DFT results

formula, symmetry, system, theory, remark, result
a-InGaZnO4, -, "Zn atom (bonded to 5 O; 2.88 Å from the defect) at interstitial H (charge -1; as a hydroxyl; nearest metals Zn at 2.4 Å, Zn at 2.4 Å, Zn at 2.4 Å, Zn at 2.9 Å and Zn at 3.0 Å)", DFT (r2SCAN), "not checked against measurements; a learned potential made the glass; metals trap two of the electrons, and in HSE06 such forms are almost never as stable as charge +1; includes a lasting rearrangement of the glass; without the cell's charged background, about 0.2 eV higher per unit of positive charge; with the core hole its sign may differ", initial-state Zn 1s binding energy relative to the average for zinc in the defect-free film -0.24 eV; initial-state Zn 1s core-level shift (CLS) from the same atom's binding energy in the pristine structure -0.26 eV
first-formed intermediate in the aqueous reaction of H3PO4 with the Y2O3 model cluster Y(OH)2(H2O)-OY(OH)2(H2O) that cleaves the yttrium–oxygen bond, -, "3 further explicit waters, etchant at 1 mol/L, a path on which the metal first binds the new group; at this point: with the bond whole and a new group other than water on the metal", ωB97M-V/SMD//B3LYP-D4, -, Wiberg index of the scissile Y–O bond to the leaving group 0.48; IAO-derived charge of the yttrium center 1.43 e; IAO partial charge of the leaving oxygen atom -0.82 e
P replacing Ru at the coincidence heterointerface of RuAl(110) and the Ti-terminated (111) face of TiN, -, "one impurity atom per 1.64 nm², near-coincidence match of 13:21 surface cells, in-plane rotation 11.3°, misfit accommodated by straining TiN 1.7% and -1.2%", DFT (r2SCAN), "this method missed its lab check; an idealized interface, with no sites tried inside the TiN; a lower, rearranged form isn't counted; the conductor would break within itself first", "effect of solute on work of separation, per solute atom, Rice-Wang (positive = cohesion-enhancing, negative = embrittling), TiN-side fracture surface carrying the solute -1.94 eV; areal change in work of separation caused by the solute (negative if embrittling), solute on the TiN fracture surface -0.19 J m⁻²"
strontium titanate (SrTiO3), Pm-3m, "decohesion between adjacent (100) planes, cubic perovskite structure, cut between atomic planes 1.95 Å apart, with Sr and O outermost on one side and Ti and O on the other", DFT (r2SCAN), "in r2SCAN the structure is unstable, or nearly so, even before it's strained", decohesion stress at 0.15 Å opening without atomic relaxation 14.1 GPa; decohesion stress at 0.3 Å opening without atomic relaxation 19.8 GPa; decohesion stress at 0.45 Å opening without atomic relaxation 21.0 GPa; decohesion stress at 0.6 Å opening without atomic relaxation 20.1 GPa; decohesion stress at 0.8 Å opening without atomic relaxation 17.3 GPa; decohesion stress at 1.05 Å opening without atomic relaxation 13.4 GPa
β-Si3N4(0001) with 6.0 × 10¹⁴ NH2/cm² and 6.0 × 10¹⁴ NH/cm², -, "etch step (*N)2(*NH)TiF + H2O(g) → (*N)2TiF(OH)···*NH2 (H2O adding across the Ti-N back bond (to *NH); Ti in place of the reacting Si atom), in-plane cell area of 1.50 nm²", HSE06-D3(BJ)//r2SCAN+rVV10 with a ωB97M-V cluster correction, not checked against measurements, binding energy of the reactant to the surface (negative if bound) -0.50 eV; E_rxn (product minus isolated reactants) -0.40 eV
gas-phase reaction SiMe3(OiPr) → SiMe2(OiPr) + Me, -, -, r2SCAN-D4//PBE0-D3(BJ), -, BDE_298 359.6 kJ/mol
amorphous Al2O3 with 7.2 OH/nm², -, "reaction O-H* + InMe3 → O-InMe2* + CH4 (InMe3 = trimethylindium), supercell area of 1.11 nm²", optB88-vdW//r2SCAN+rVV10, not checked against measurements; one patch of a glass that a learned potential made; the slab has a lower form, ΔE_rxn (separated reactants → adsorbed products) -2.59 eV; net reaction energy with reactants and products at infinite separation -2.31 eV; by-product desorption energy 0.28 eV
"AlN(0001), with NH2 on three in four of the top Al atoms and NH3 on the rest", -, "reaction N-H* + MoCp2H2 → N-MoH(C5H5)2* + H2 (MoCp2H2 = bis(cyclopentadienyl)dihydridomolybdenum), 1.00 nm² cell, gas at 10 Pa", transition-state theory on r2SCAN+rVV10, this method missed its lab check on sticking probabilities; a higher saddle may lie on the way; an upper limit; the polar slab has an unscreened field; with estimated vibrations, log10 of the pre-exponential factor for the reaction from the adsorbed state in s⁻¹ at 250 °C 12.5; log10[k(250 °C)/s⁻¹] for the adsorbed precursor state reacting -21.8